Computed values

4H-SiC (P63mc), B on Si's site, 4H polytype, charge 0, spin 1/2, on the hexagonal site of Si, about Cs symmetry, nucleus: C with 4 Si at 1.88 to 1.89 Å, 2.96 Å from the atom with the most spin by HSE => principal ¹³C hyperfine value (smallest in size) 6.96 MHz, principal ¹³C hyperfine value (middle in size) 7.24 MHz, principal ¹³C hyperfine value (largest in size) 20.4 MHz, core-polarization part of the isotropic ¹³C hyperfine coupling -4.63 MHz